optB88-vdW//rev-vdW-DF2 run on reaction Al(N(CH3)2)3* + Ni(tmeda)Cl2* → Al(N(CH3)2)3Cl* + Ni(tmeda)Cl* on Al/Ni-terminated NiAl(110), tmeda: tetramethylethylenediamine (remark: this method puts whole depositions too far uphill) finished: reaction energy (each species adsorbed separately) = -0.84 eV